compound & case & method & remark & transition-state energy relative to the gas-phase molecule and pristine glass [eV] & reaction barrier measured from the molecule's most stable state beside the bond [eV] \\
\hline
Si$_2$N$_2$O in the amorphous state & reaction Si-O + HBr → Si-Br + H-O of one molecule with one Si-O bond, for cleavage of one 1.63 Å bond chosen for its low transition- and final-state energies, with attack on Si bound to 3 O and 1 N, the leaving O bridging 2 Si at 120° & PBE0-D3(BJ) on r2SCAN+rVV10 geometries & barely checked against measurements; a learned potential made the glass; probably about 0.2 eV too low, to judge by coupled cluster on molecules; the attacked bond doesn't fully break & 0.36 & 0.23 \\